Calculations on WMo2N3 (space group P-6m2) with PET-MAD-S 1.6 (machine-learned potential) yield an energy of formation of -0.44 eV per atom.
With r²SCAN+rVV10, we obtain for VReSTe3 (space group P3m1) (under 2 GPa) a calculated band gap of 0.00 eV.
With DFT (r2SCAN), we obtain for CrWHfN3 (space group P3m1) (remark: not the ground state) a net moment of 0.00 μB per atom.
Calculations on Sr2RuNbO6 (space group C2/m) ((001)-plane biaxial strain: +1.6%, cell clamped out of plane) with RPBE yield a density of states within about 0.2 eV of the Fermi level of 0.332 states/eV per atom, a spin polarisation near the Fermi level of -84.05 % and a largest spin moment on one atom of 0.729 μB.
With DFT-LDA, we obtain for GeBi3SbS7 (space group P3m1) (remark: doubtful: the gap is so narrow that the bands may be inverted) a mean electron mass of 0.20 electron masses.
With PBE+D4, we obtain for rock salt cadmium sulfide (geometry optimized from Pmmn) a calculated band gap of 0.25 eV. When CdS (P63mc) is measured, the band gap is 2.42 eV (bulk).
With DFT (r2SCAN), we obtain for sodium disilicate (Na2Si2O5) (space group P4/mmm) a calculated band gap of 1.74 eV.
With PET-OMat-S (machine-learned potential), we obtain for GeSi2N4 (space group P21/m) (-1.5% equibiaxial strain in (001)) a volume of 11.1 Å³ per atom.